cubic IrPTe [#198] / r2SCAN meta-GGA / vibrational free energy (50 K) 41 meV/atom / vibrational free energy (100 K) 39 meV/atom / vibrational free energy (200 K) 25 meV/atom / vibrational free energy (298 K) 2 meV/atom / vibrational free energy (600 K) -112 meV/atom / vibrational free energy (1000 K) -321 meV/atom
monoclinic Sr2CoTeO6 [#14] / r²SCAN+U / vibrational free energy (50 K) 59 meV/atom / vibrational free energy (100 K) 57 meV/atom / vibrational free energy (200 K) 46 meV/atom / vibrational free energy (298 K) 27 meV/atom / vibrational free energy (600 K) -69 meV/atom / vibrational free energy (1000 K) -253 meV/atom